First-principles data

A neutral Pd vacancy (site 1 of 2) in Nb12Pd3In (Pmmm) (32-atom cell) was studied in PBEsol, where its electronic DOS in a window of about ±0.4 eV centered on the Fermi energy equals 1.099 states/eV per atom.

Within PBEsol+SOC, Hf2ZrPt3Al3 (Amm2) (remark: doubtful: the cells may differ in a second way, such as a distortion that only some of them made, so their differences needn't come from the stated change) is found to have an electronic DOS in a window of about ±0.4 eV centered on the Fermi energy of 0.578 states/eV per atom.

Within HSE06, ordered MgTe₀.₂₅S₀.₇₅ (Cm) is found to have a G_VRH of 18.08 GPa, an E_VRH of 48.57 GPa, an energy relative to the composition-weighted average of MgTe and MgS in their P63mc forms of 49.65 meV per atom, a VRH Poisson's ratio of 0.343, a v_L (polycrystal) of 5.340 km s⁻¹ and a speed of sound (shear waves, polycrystal) of 2.608 km s⁻¹.

Within HSE03, Co substituting for Cu in AgCuIn4 (Fmmm) (1 in 4) is found to have an electronic DOS in a window of about ±0.4 eV centered on the Fermi energy of 0.377 states/eV per atom.

Within r²SCAN0, andalusite (Al₂SiO₅) is found to have a calculated widest gap in the density of states around E_F of 7.969 eV and a calculated gap between the highest occupied and lowest unoccupied levels of 7.969 eV. When it is measured, the band gap is 9.2 eV (andalusite, 300 K, normal-incidence specular reflectance).

Within N12, an I-on-Br substitution (next to 1 Li) in LiSnBr₃ (P1̄) (1 in 18) is found to have a calculated widest gap in the density of states around E_F of 2.568 eV and a calculated gap between the highest occupied and lowest unoccupied levels of 2.568 eV.

Within r2SCAN, ordered In₀.₅Al₁.₅O₃ (Cm) is found to have an average electron effective mass of 0.35 m_0.

Within r2SCAN, TaCo (P6₃/mmc) is found to have a volume per atom of 13.8 Å^3/atom.